Calculated properties

Calculations on the ligand transfer F* + AlCl(CH3)2 → CH3* + AlFCl(CH3), which hands CH3 to a top Ti atom (originally bonded to 4 O and 2 F) on fluorinated anatase TiO2(101) with an F coverage of 10.3 nm⁻² (1.16 nm² slab cell) with rev-vdW-DF2//r²SCAN+rVV10 (remark: r2SCAN+rVV10 missed its lab check on barriers; a higher saddle may lie on the way; the path was followed in a higher electronic state) yield a transition-state energy (relative to the separated reactants) of 0.01 eV and a reverse barrier (from the adsorbed products) of 0.51 eV.
With r²SCAN+rVV10, we obtain for the reaction Si-F + H2S → Si-SH + HF of one molecule with one Si-F bond in F-doped silicon oxide (SiOF) with 7 at.% F (amorphous Si36F8O68 model) (one typical 1.58 Å bond, first coordination shell of the target Si: 1 × F at 1.58 Å and 3 × O at 1.60, 1.62, 1.62 Å, leaving F 1-fold coordinated by Si) (remark: barely checked against measurements; the glass is a bond-switching model; probably about 0.2 eV too low, to judge by coupled cluster on molecules) a transition-state energy (relative to the free gas and the empty glass) of 1.77 eV and an activation barrier (from the molecule's lowest state beside the bond) of 2.22 eV.
Calculations on the reaction Si-O + NH3 → Si-NH2 + H-O of one molecule with one Si-O bond in low-density non-crystalline SiO2 (for cleavage of one 1.63 Å bond selected for a low transition-state energy, where the attacked Si has 4 O neighbors and the departing O has 2 Si neighbors, with an Si–O–Si angle of 125°) with r²SCAN+rVV10 (remark: barely checked against measurements; the glass is a bond-switching model; probably about 0.2 eV too low, to judge by coupled cluster on molecules) yield a transition-state energy (relative to the free gas and the empty glass) of 0.63 eV and an activation barrier (from the molecule's lowest state beside the bond) of 1.48 eV.
Calculations on the reaction Ge-Se + H2 → Ge-H + H-Se of one molecule with one Ge-Se bond in GeSe in the amorphous state (one typical bond, r = 2.52 Å, θ(Ge–Se–Ge) = 109°, nearest neighbors of attacked Ge: 3 Se, of leaving Se: 2 Ge) with r²SCAN+rVV10 (remark: barely checked against measurements; a learned potential made the glass; probably about 0.2 eV too low, to judge by coupled cluster on molecules; the attacked bond doesn't fully break; includes a lasting rearrangement of the glass) yield a transition-state energy (relative to the free gas and the empty glass) of 1.66 eV.
With PBE0-D3(BJ) on r²SCAN+rVV10 geometries, we obtain for the reaction Hf-O + H2S → Hf-SH + H-O of one molecule with one Hf-O bond in HfSiO4 in the amorphous state (for one representative 2.02 Å Hf–O bond, attacked Hf coordinated by 6 O, leaving O by 3 Hf, at 113° and 147° to the breaking bond) (remark: barely checked against measurements; a learned potential made the glass; other bonds change too; probably about 0.2 eV too low, to judge by coupled cluster on molecules; the search is unsure in glasses with a metal; the attacked bond doesn't fully break; includes a lasting rearrangement of the glass) a transition-state energy (relative to the free gas and the empty glass) of 1.35 eV.
Calculations on the reaction Si-Si + HBr → Si-Br + H-Si of one molecule with one Si-Si bond in hydrogenated amorphous silicon carbide (a-SiC:H, 42 at.% H, Si40C44H60 cell) (at one 2.39 Å bond picked for a low transition state, for a low product and as typical, with the attacked Si bonded to 2 C and 2 Si, and the leaving Si to 1 H, 2 C and 1 Si at angles of 98°, 116° and 116° to the bond) with rev-vdW-DF2 on r²SCAN+rVV10 geometries (remark: barely checked against measurements; the glass is a bond-switching model; probably about 0.2 eV too low, to judge by coupled cluster on molecules) yield a transition-state energy (relative to the free gas and the empty glass) of 1.24 eV and an activation barrier (from the molecule's lowest state beside the bond) of 0.71 eV.
Calculations on the reaction Si-C + H2S → Si-SH + H-C of one molecule with one Si-C bond in amorphous silicon oxycarbide with 9% C and no H (modelled as Si42C10O64) (at one 1.88 Å bond picked as typical, with the attacked Si bonded to 2 O and 2 C, and the leaving C to 4 Si at angles of 87°, 109° and 139° to the bond) with r²SCAN on r²SCAN+rVV10 geometries (remark: barely checked against measurements; the glass is a bond-switching model; probably about 0.2 eV too low, to judge by coupled cluster on molecules) yield a transition-state energy (relative to the free gas and the empty glass) of 2.18 eV and an activation barrier (from the molecule's lowest state beside the bond) of 2.34 eV.
With PBE0-D3(BJ) on r²SCAN+rVV10 geometries, we obtain for the reaction Si-CH3 + CH3OH → Si-OCH3 + CH4 of one molecule with one Si-CH3 bond in porous organosilicate glass (SiCOH) with a CH3:Si ratio of 2:3 (Si27C18O45H54 model) (lowest located in a site search for this bond type) (remark: barely checked against measurements; the glass is a bond-switching model; probably about 0.2 eV too low, to judge by coupled cluster on molecules) a transition-state energy (relative to the free gas and the empty glass) of 1.59 eV.
With r²SCAN on r²SCAN+rVV10 geometries, we obtain for the reaction Si-N + H2S → Si-SH + H-N of one molecule with one Si-N bond in amorphous SiOCN with 11% H (modelled as Si40O40N18C10H14) (at one 1.75 Å bond picked for a low product, with the attacked Si bonded to 2 O and 2 N, and the leaving N to 3 Si at angles of 125° and 126° to the bond) (remark: barely checked against measurements; the glass is a bond-switching model; probably about 0.2 eV too low, to judge by coupled cluster on molecules) a transition-state energy (relative to the free gas and the empty glass) of 1.37 eV and an activation barrier (from the molecule's lowest state beside the bond) of 1.62 eV.
Calculations on the reaction Si-O + NH3 → Si-NH2 + H-O of one molecule with one Si-O bond in TiSi2O6 in the amorphous state (attack on Si with 4 O ligands, at one bond of length 1.66 Å selected for a low TS, leaving O attached to 1 Si and 1 Ti at 142° relative to the bond) with r²SCAN on r²SCAN+rVV10 geometries (remark: barely checked against measurements; a learned potential made the glass; other bonds change too; probably about 0.2 eV too low, to judge by coupled cluster on molecules; the search is unsure in glasses with a metal; the highest of 2 saddles; counted from a lower form of the glass) yield a transition-state energy (relative to the free gas and the empty glass) of 0.12 eV.
With r²SCAN on r²SCAN+rVV10 geometries, we obtain for the reaction Zn-O + NH3 → Zn-NH2 + H-O of one molecule with one Zn-O bond in InGaZnO4 in the amorphous state (lowest located in a site search for this bond type) (remark: barely checked against measurements; a learned potential made the glass; probably about 0.2 eV too low, to judge by coupled cluster on molecules; the search is unsure in glasses with a metal; the molecule may have easier ways to react; the attacked bond doesn't fully break; includes a lasting rearrangement of the glass; a higher saddle may lie on the way) a transition-state energy (relative to the free gas and the empty glass) of 0.29 eV.
With r²SCAN+rVV10, we obtain for the reaction Hf-O + H2 → Hf-H + H-O of one molecule with one Hf-O bond in Hf2Si2O5N2 in the amorphous state (at one 2.11 Å bond picked for a low product, with the attacked Hf bonded to 4 O and 2 N, and the leaving O to 3 Hf at angles of 91° and 122° to the bond) (remark: barely checked against measurements; a learned potential made the glass; probably about 0.2 eV too low, to judge by coupled cluster on molecules; the search is unsure in glasses with a metal) a transition-state energy (relative to the free gas and the empty glass) of 1.34 eV and an activation barrier (from the molecule's lowest state beside the bond) of 0.51 eV.
With rev-vdW-DF2//r²SCAN+rVV10, we obtain for the etch step (*Si)(*SiH)2SiBr + Br(g) → (*SiH)2SiBr2 + *Si• (Br• breaking the Si-Si back bond) on Si(110) with one H on each top Si atom (1.25 nm² slab cell) (remark: r2SCAN+rVV10 missed its lab check on barriers; a barrierless path may exist; a lower path may exist; semilocal DFT tends to lower or remove radicals' barriers; the etchant has already bound at the start; the saddle may be that of another motion; without the halogen atom's spin-orbit coupling) a transition-state energy (relative to the separated reactants) of -0.53 eV.
Calculations on the reaction Nb-O + NH3 → Nb-NH2 + H-O of one molecule with one Nb-O bond in Nb2O5 in the amorphous state (for one representative 2.01 Å Nb–O bond, attacked Nb coordinated by 5 O, leaving O by 3 Nb, at 105° and 124° to the breaking bond) with r²SCAN on r²SCAN+rVV10 geometries (remark: barely checked against measurements; a learned potential made the glass; other bonds change too; probably about 0.2 eV too low, to judge by coupled cluster on molecules; the search is unsure in glasses with a metal) yield a transition-state energy (relative to the free gas and the empty glass) of 2.01 eV.
With r²SCAN on r²SCAN+rVV10 geometries, we obtain for the reaction Y-O + NH3 → Y-NH2 + H-O of one molecule with one Y-O bond in amorphous Y2Si2O7 (at one 2.26 Å bond picked for a low transition state and for a low product, with the attacked Y bonded to 8 O, and the leaving O to 1 Si and 2 Y at angles of 98° and 141° to the bond) (remark: barely checked against measurements; a learned potential made the glass; other bonds change too; probably about 0.2 eV too low, to judge by coupled cluster on molecules; the search is unsure in glasses with a metal; the attacked bond doesn't fully break) a transition-state energy (relative to the free gas and the empty glass) of 0.21 eV and an activation barrier (from the molecule's lowest state beside the bond) of 0.71 eV.
With PBE0-D3(BJ) on r²SCAN+rVV10 geometries, we obtain for the reaction Si-O + HBr → Si-Br + H-O of one molecule with one Si-O bond in glassy SiO_x at x = 1.75 (Si40O70 structural model) (one typical bond, r = 1.63 Å, θ(Si–O–Si) = 137°, nearest neighbors of attacked Si: 4 O, of leaving O: 2 Si) (remark: barely checked against measurements; the glass is a bond-switching model; probably about 0.2 eV too low, to judge by coupled cluster on molecules) a transition-state energy (relative to the free gas and the empty glass) of 1.54 eV and an activation barrier (from the molecule's lowest state beside the bond) of 1.70 eV.
Calculations on the etch step (*N)3SiF + HCl(g) → (*N)2SiClF + *NH (HCl breaking the Si-N back bond) on (10-10) face of beta-Si3N4 carrying 4.5 NH2 and 4.5 NH groups per square nanometer (A_cell = 1.32 nm²) with HSE06-D3(BJ)//r²SCAN+rVV10 with a CCSD(T) cluster correction (remark: r2SCAN+rVV10 missed its lab check on barriers; a higher saddle may lie on the way) yield a transition-state energy (relative to the separated reactants) of 1.07 eV and a reverse barrier of 0.49 eV.
With RPBE//r²SCAN+rVV10, we obtain for the reaction O-H* + AlMe3 → O-AlMe2* + CH4 (first ligand exchange) on monoclinic HfO2(-111), hydroxylated with 2.3 nm⁻² terminal OH, 2.3 nm⁻² bridging OH and 2.3 nm⁻² H2O (in-plane supercell area 1.31 nm²) (remark: r2SCAN+rVV10 missed its lab check on barriers) a transition-state energy (relative to the separated reactants) of 0.00 eV and a reverse barrier (from the adsorbed products) of 2.16 eV.
With r²SCAN+rVV10, we obtain for the reaction W-O + NH3 → W-NH2 + H-O of one molecule with one W-O bond in WO3 in the amorphous state (one typical bond, r = 1.93 Å, θ(W–O–W) = 109°, nearest neighbors of attacked W: 6 O, of leaving O: 2 W) (remark: barely checked against measurements; a learned potential made the glass; its cells are open ones, with large voids; probably about 0.2 eV too low, to judge by coupled cluster on molecules; the search is unsure in glasses with a metal; the attacked bond doesn't fully break) a transition-state energy (relative to the free gas and the empty glass) of 0.56 eV and an activation barrier (from the molecule's lowest state beside the bond) of 1.40 eV.
With rev-vdW-DF2 on r²SCAN+rVV10 geometries, we obtain for the reaction Zr-O + H2 → Zr-H + H-O of one molecule with one Zr-O bond in Zr2Al2O7 in the amorphous state (at one representative 2.21 Å Zr–O bond, attacked Zr coordinated by 7 O, leaving O by 2 Al and 1 Zr at 97° and 139° to that bond) (remark: barely checked against measurements; a learned potential made the glass; probably about 0.2 eV too low, to judge by coupled cluster on molecules; the search is unsure in glasses with a metal; the attacked bond doesn't fully break; a higher saddle may lie on the way) a transition-state energy (relative to the free gas and the empty glass) of 2.51 eV.
With r²SCAN+rVV10, we obtain for the reaction La-O + NH3 → La-NH2 + H-O of one molecule with one La-O bond in La2Hf2O7 in the amorphous state (one 2.43 Å bond, chosen for its low-lying saddle point, between the attacked La (bonded to 5 O) and the leaving O (bonded to 1 Hf and 2 La, at 118° and 129° to the bond)) (remark: barely checked against measurements; a learned potential made the glass; other bonds change too; probably about 0.2 eV too low, to judge by coupled cluster on molecules; the search is unsure in glasses with a metal; the attacked bond doesn't fully break) a transition-state energy (relative to the free gas and the empty glass) of 0.16 eV and an activation barrier (from the molecule's lowest state beside the bond) of 0.26 eV.
Calculations on the reaction Sn-O + H2O → Sn-OH + H-O of one molecule with one Sn-O bond in amorphous SnO2 (mean over 3 typical bonds) with r²SCAN on r²SCAN+rVV10 geometries (remark: barely checked against measurements; a learned potential made the glass; probably about 0.2 eV too low, to judge by coupled cluster on molecules; the search is unsure in glasses with a metal; many such bonds gave no path; at some sites the attacked bond doesn't fully break; at some sites it includes a lasting rearrangement of the glass) yield a transition-state energy (relative to the free gas and the empty glass) of 2.17 eV.
With PBE0-D3(BJ) on r²SCAN+rVV10 geometries, we obtain for the reaction Si-O + H2 → Si-H + H-O of one molecule with one Si-O bond in MgSiO3 in the amorphous state (one reaction site chosen for a low transition state: 1.65 Å bond, attacked Si 4-fold coordinated by O, leaving O linked to 1 Si and 2 Mg, making angles of 93° and 113° with the bond) (remark: barely checked against measurements; a learned potential made the glass; other bonds change too; probably about 0.2 eV too low, to judge by coupled cluster on molecules; the search is unsure in glasses with a metal; the highest of 2 saddles) a transition-state energy (relative to the free gas and the empty glass) of 1.51 eV and an activation barrier (from the molecule's lowest state beside the bond) of 1.44 eV.
Calculations on the reaction Si-O + CH3OH → Si-OCH3 + H-O of one molecule with one Si-O bond in amorphous organosilicate dielectric (SiCOH) containing one -CH3 group per silicon atom (simulated as Si22C22O33H66) (at a typical Si–O–Si linkage of 148°, breaking bond 1.63 Å, target Si bonded to 3 O and 1 C, leaving O to 2 Si) with r²SCAN on r²SCAN+rVV10 geometries (remark: barely checked against measurements; the glass is a bond-switching model; probably about 0.2 eV too low, to judge by coupled cluster on molecules) yield a transition-state energy (relative to the free gas and the empty glass) of 1.80 eV and an activation barrier (from the molecule's lowest state beside the bond) of 1.82 eV.